{"formula": "amorphous In-Ga-Zn-O (In:Ga:Zn = 1:4:1)", "case": "O atom (neighbours Ga at 1.87 Å (which has 4 O), Ga at 1.95 Å (4 O), Ga at 2.14 Å (5 O), Ga at 2.30 Å (6 O); 3.93 Å from the defect) at an O vacancy holding one H (charge +1; as H on metal; the missing O was bonded to 1 In and 2 Ga; nearest metals Ga at 1.9 Å, In at 2.5 Å, Ga at 2.9 Å, Ga at 2.9 Å and Ga at 3.3 Å)", "xc": "DFT (r2SCAN)", "remark": "not checked against measurements; a learned potential made the glass; without the cell's charged background, about 0.2 eV higher per unit of positive charge; with the core hole its sign may differ", "initial-state O 1s core-level binding energy shift relative to the O average in the defect-free film [eV]": 0.37, "initial-state O 1s core-level shift (CLS) from the same atom's binding energy in the pristine structure [eV]": 0.91}
{"formula": "a-Si₃N₄ surface bearing 4.3 NH₂ groups and 4.3 NH groups per nm²", "case": "reaction Mo(cht)(CO)3 → Mo(cht)(CO)2* + CO (Mo(cht)(CO)3 = tricarbonyl(cycloheptatriene)molybdenum) at a full inhibitor layer of acetylacetone (enol) (bound by Hacac + NH2* → C5H7O2* + NH3; 3.4 per nm²), 1.16 nm² cell", "xc": "r2SCAN+rVV10", "remark": "not checked against measurements; from a constrained structure, not a true saddle; its edge-sharing tetrahedra may be unusually reactive; one patch of a glass that a learned potential made; the slab has a lower form", "transition-state energy relative to the separated reactants [eV]": 5.63, "barrier height measured from the adsorbed state [eV]": 6.28, "ΔE‡ shift of the TS level by the inhibitor (inhibited − uninhibited, best site on each) [eV]": 5.05}
{"formula": "a-InGaZnO₄ at a low density of 5.24 g/cm³", "case": "O atom (bonded to 1 In, 1 Ga and 1 Zn; 2.11 Å from the defect) at an O vacancy (charge +2; the missing O was bonded to 2 In, 1 Ga and 1 Zn; nearest metals Zn at 1.9 Å, Ga at 2.0 Å, In at 2.3 Å, In at 3.1 Å and In at 3.6 Å)", "xc": "HSE06 on r2SCAN geometries", "remark": "such values missed their lab check; a learned potential made the glass; includes a lasting rearrangement of the glass", "¹⁷O quadrupole coupling C_Q (eQV_zz/h) [MHz]": 4.71}
{"formula": "In-Zn-O in the amorphous phase (In:Zn at. ratio 1:3)", "case": "Zn atom (neighbours O at 1.94, 1.96 and 2.10 Å; H at 1.57 Å; nearest metal Zn at 2.82 Å; 1.57 Å from the defect) at an O vacancy holding one H (charge -1; as H on metal; the missing O was bonded to 1 In and 3 Zn; nearest metals In at 1.4 Å, Zn at 1.8 Å, Zn at 2.1 Å, Zn at 2.7 Å and Zn at 3.3 Å)", "xc": "LAK on r2SCAN geometries", "remark": "such values missed their lab check; a learned potential made the glass; it may ionize in a larger cell; metals trap two of the electrons, and in HSE06 such forms are almost never as stable as charge +1; the sign means little, as η is near 1", "zinc-67 quadrupolar coupling C_Q [MHz]": 26.6, "quadrupolar asymmetry parameter η_Q": 1}
{"formula": "Hf₀.₅Zr₀.₅O₂:Gd (Pca2₁, 6.25% cation-site substitution, 1.56% of O sites vacant for charge balance)", "case": "(111) film at +2% biaxial strain, one quasi-random Hf15Zr15Gd2O63 cell, lowest unconstrained path found for polarization reversal in 32 formula units", "xc": "HSE06 on r2SCAN+rVV10 geometries", "remark": "4f levels left out", "calculated VBM–CBM gap (at the transition state) [eV]": 5.2}
{"formula": "Y2Ni2In", "sg": "Cmmm", "case": "r2SCAN structure, axes c < a < b", "xc": "LAK + Boltzmann transport with a constant relaxation time", "remark": "the same calculation in r2SCAN missed its lab check on Hall coefficients for a constant mean free path; a component's sign depends on the scattering that is assumed; so anisotropic that a polycrystal's value can lie far from the mean", "295 K ordinary Hall coeff. (low field, B along a, − for electrons, + for holes) [×10⁻¹⁰ m³/C]": -2.67, "ordinary R_H at 295 K (H ∥ b, low-field limit, negative if electron-like) [×10⁻¹⁰ m³/C]": -0.127, "low-field ordinary R_H (295 K, H ∥ c) [×10⁻¹⁰ m³/C]": -0.887, "orientationally averaged weak-field ordinary Hall coefficient at 295 K [×10⁻¹⁰ m³/C]": -1.23}
{"formula": "aqueous-phase silicon–nitrogen bond hydrolysis assisted by H₂SO₄ in silicon nitride modeled as the Si(NH₂)₃-NHSiH₃ cluster", "case": "3 further explicit waters, etchant at 1 mol/L, its parts already together, associative path", "xc": "r2SCAN-D4/SMD//B3LYP-D4", "remark": "this method missed its lab check; the vibrations don't confirm a saddle", "Gibbs energy of the sixth transition state relative to the separated reactants (H transfer, 25 °C) [kJ/mol]": -84.2}
{"formula": "TiSi", "sg": "Pnma", "case": "C trapped at a vacancy of Si", "xc": "DFT (r2SCAN)", "remark": "not checked against measurements", "log₁₀ c_v for 50% C trapping at 100 °C (c_v in vacancies per host atom)": -34.5, "log₁₀ c_v for 50% C trapping at 400 °C (c_v in vacancies per host atom)": -19.5, "log₁₀ c_v for 50% C trapping at 800 °C (c_v in vacancies per host atom)": -12.6}
{"formula": "CHCH2CH2C adsorbed on Ir(111)", "xc": "rev-vdW-DF2", "net Bader charge of the adsorbate [e]": -0.38, "Δφ on adsorption at 1.03 nm² per adsorbate [eV]": -0.78, "highest harmonic vibrational frequency of the adsorbate [cm-1]": 2985}
{"formula": "Ga₃Re", "sg": "P4₂/mnm", "case": "r2SCAN structure", "xc": "hybrid DFT (HSE06)", "areal ballistic conductance for transport normal to the (001) plane [×10¹⁵ S/m²]": 0.244, "areal ballistic conductance for transport normal to the (100) plane [×10¹⁵ S/m²]": 0.227, "areal ballistic conductance for transport normal to the (110) plane [×10¹⁵ S/m²]": 0.208, "areal ballistic conductance for transport normal to the (101) plane [×10¹⁵ S/m²]": 0.234, "areal ballistic conductance for transport normal to the (111) plane [×10¹⁵ S/m²]": 0.229}
{"formula": "interstitial O in amorphous In-Ga-Zn oxide (In:Ga:Zn = 1:1:4)", "case": "at a site where it rests at charge 0 as a peroxide ion, with O bonded to Zn at 2.03 Å, Zn at 2.10 Å, Zn at 2.11 Å, and O bonded to Zn at 1.96 Å, In at 2.26 Å", "xc": "DFT (r2SCAN)", "remark": "a learned potential made the glass; not checked against measurements, and a related check on crystals missed; a single hole may be bound too weakly; one site in one model", "effective electron–electron correlation energy U [eV]": -0.26}
{"formula": "gaseous Mo(MeCp)2", "case": "name: bis(methylcyclopentadienyl)molybdenum", "xc": "r2SCAN-D4//ωB97X-D3(BJ)", "remark": "not checked against measurements", "EA (vertical) [eV]": 0.26, "adiabatic electron affinity (EA_a) [eV]": 0.44, "anion vertical electron detachment energy (VEDE) [eV]": 0.59}
{"formula": "α-quartz silica", "sg": "P3₂21", "case": "interstitial carbon atom (Cᵢ), charge -1, spin 1/2, about C1 symmetry, nucleus: O with 2 Si at 1.61 to 1.63 Å, 2.87 Å from the atom with the most spin, the higher in isotropic coupling's size of 2 such", "xc": "hybrid DFT (HSE06)", "¹⁷O A_iso [MHz]": -6.07, "A_dip(¹⁷O) (A∥ = A_iso + 2A_dip) [MHz]": -3.21, "¹⁷O quadrupolar coupling constant C_Q [MHz]": -5.04, "electric field gradient asymmetry parameter": 0.27, "spin-up minus spin-down electron count in the atom's Voronoi cell [electrons]": 0.020, "s-orbital spin population in the atom's PAW sphere [electrons]": 0.001}
{"formula": "CH₄(a) → CH₃(a) + H(a) on the Ru(0001) surface with a preadsorbed iodine density of 5.9 atoms/nm²", "case": "1.02 nm² cell", "xc": "rev-vdW-DF2", "length of the breaking C-H bond in the transition state [angstrom]": 1.58, "magnitude of the TS imaginary frequency with the slab atoms held fixed [cm-1]": 918, "net charge on the adsorbate at the saddle point (Bader partitioning) [e]": -0.18, "ΔZPE‡ (forward) [eV]": -0.12}
{"formula": "amorphous In-Ga-Zn-O (In:Ga:Zn = 2:1:2)", "case": "H atom (neighbours Zn at 1.69 Å (which has 4 O), In at 2.04 Å (4 O); nearest O at 2.35 and 2.56 Å) at interstitial H (charge 0; as H on metal; nearest metals Zn at 1.7 Å, In at 2.0 Å, Zn at 3.1 Å, In at 3.2 Å and Ga at 3.3 Å)", "xc": "HSE06 on r2SCAN geometries", "remark": "a learned potential made the glass; the structure isn't a minimum in HSE06; this form is never the stable one in HSE06", "s-orbital spin population in the atom's PAW sphere [electrons]": 0.168}
{"formula": "SrSnO₃ perovskite", "case": "(110) film at 0% biaxial strain, space group Pnma", "xc": "r2SCAN+rVV10", "remark": "not checked against measurements; functionals give different space groups", "calculated VBM–CBM gap [eV]": 2.7}
{"formula": "reaction Co(acac)3(g) + 1/3 Si3H8(g) → CoSi(s) + 9/4 CH3CHCHC(CH3)O(g) + 15/4 CO(g) + 17/6 H2(g)", "case": "acac: acetylacetonate", "xc": "r2SCAN+rVV10//rev-vdW-DF2", "remark": "this method missed its lab check, putting depositions too far uphill", "electronic contribution to the reaction energy [eV]": 6.25, "Gibbs reaction energy at 200 °C, all gases at 1 bar each [eV]": -0.03, "Gibbs reaction energy at 300 °C, all gases at 1 bar each [eV]": -1.17, "Gibbs reaction energy at 400 °C, all gases at 1 bar each [eV]": -2.31}
{"formula": "gas-phase reaction HfBr(OMe)3 → Hf(OMe)3 + Br", "xc": "a collision-limit estimate on PBE0-D3(BJ)", "remark": "not checked against measurements", "common logarithm of an upper bound on the high-pressure-limit rate constant in s⁻¹ at 200 °C": -30.4, "common logarithm of an upper bound on the high-pressure-limit rate constant in s⁻¹ at 300 °C": -21.8, "common logarithm of an upper bound on the high-pressure-limit rate constant in s⁻¹ at 400 °C": -15.7}
{"formula": "metathesis reaction Ti(CH₃)Cl₃ + BH₃ → TiHCl₃ + BH₂CH₃ in the gas phase", "xc": "ωB97X-D3(BJ)", "transition-state entropy at 298 K and 1 bar (relative to the separated reactants, singlet path) [J/(mol K)]": -129.2, "zero-point contribution to the transition-state enthalpy (relative to the separated reactants, singlet path) [kJ/mol]": 7.8}
{"formula": "chlorine–cesium neutral-atom pair in isolation", "case": "lowest electronic state found, relative to the separate atoms", "xc": "scalar-relativistic CCSD(T)", "remark": "not checked against measurements", "interatomic potential at 1.5 Å [eV]": 27.77, "interatomic potential at 1.6 Å [eV]": 19.08, "interatomic potential at 1.8 Å [eV]": 8.170, "interatomic potential at 2 Å [eV]": 2.051, "interatomic potential at 2.2 Å [eV]": -1.329, "interatomic potential at 2.4 Å [eV]": -3.105}
{"formula": "polar orthorhombic (Pca21) HfO2", "case": "(011) film at -1% biaxial strain, uniform polarization reversal with oxygen crossing the cation planes, through Pbcm", "xc": "DFT (LDA)", "remark": "not checked against measurements", "energy barrier for polarization reversal [meV per formula unit]": 157.7, "spontaneous polarisation along c, taken as half the switched charge [μC cm⁻²]": 66.7}
{"formula": "single Al adatom at a B-type step on Al(111) with Sb in every other edge site", "xc": "transition-state theory on RPBE with r2SCAN+rVV10's prefactor", "remark": "the same calculation in r2SCAN+rVV10 missed its lab check on barriers; the added element's arrangement is assumed; only a scale, as the barrier is under 3 kT", "Γ_hop per path on the terrace at 25 °C [s⁻¹]": 2.2e+11, "Γ_hop per path on the terrace at 100 °C [s⁻¹]": 3.9e+11, "Γ_hop per path on the terrace at 250 °C [s⁻¹]": 7.3e+11, "Γ_hop per path on the terrace at 400 °C [s⁻¹]": 1e+12}
{"formula": "amorphous Al2O3 on amorphous InGaZn4O7", "case": "O atom (bonded to 2 Al at 1.80 to 1.88 Å and 1 Zn at 1.90 Å; 2.8 Å from the defect's centre; 0.1 Å into the amorphous InGaZn4O7 from the interface) at C on O's site with added H (charge +4; spin moment 1 μB; 1.6 Å into the amorphous InGaZn4O7 from the interface) in a stack", "xc": "PBEsol ΔSCF on HSE06 geometries", "remark": "atoms' shifts narrowly missed their lab check; one small model of the interface; includes a wider rearrangement of the stack; a lower structure may be missing", "O 1s initial-state shift referenced to the same atom without the defect [eV]": 0.64, "O 1s chemical shift due to final-state effects, relative to the same atom in the defect-free system [eV]": -0.18}
{"formula": "Si(110) surface with H termination", "case": "reaction SiCl4(g) + H* → SiCl3* + HCl(g) (exchange with a surface group; the two bonds swap partners) at a surface Si atom, 1.25 nm² cell", "xc": "transition-state theory on rev-vdW-DF2//r2SCAN+rVV10", "remark": "not checked against measurements; another reaction may be faster", "log10 k (s⁻¹) for barrier crossing from the adsorbed state, 800 °C": 1.0}